* tetragonal Ni6GaAs (space group P4/mmm, #123): r²SCAN (remark: the magnetic order is undecided) magnetic moment 0.1 μB/atom
* CaCu6In6 (space group Immm): r²SCAN magnetic moment 0.0 μB/atom
* α-calcium zinc phosphate: r²SCAN magnetic moment 0.0 μB/atom
* HfCoSn (space group P-62m): r²SCAN magnetic moment 0.0 μB/atom
* tetragonal Dy5SnSe4 (space group I4/m, #87): r²SCAN+rVV10 (remark: 4f moments left out) magnetic moment 0.0 μB/atom
* Zn3Zr2O7 (space group Cmc21): r²SCAN magnetic moment 0.0 μB/atom
* La4N3F (space group Cmmm): r²SCAN magnetic moment 0.0 μB/atom
* tetragonal AgIn3As2Te2 (space group P-4m2, #115): r²SCAN+rVV10 magnetic moment 0.0 μB/atom
* hexagonal Y3InN2 (space group P63/mmc, #194): r²SCAN magnetic moment 0.0 μB/atom
* monoclinic InGa2AlO6 (space group C2/c, #15): HSEsol magnetic moment 0.0 μB/atom
* trigonal Hf4CO (space group P-3m1, #164): r²SCAN+rVV10 magnetic moment 0.0 μB/atom
* Sc2PbTe (space group R-3m): r²SCAN+rVV10 magnetic moment 0.0 μB/atom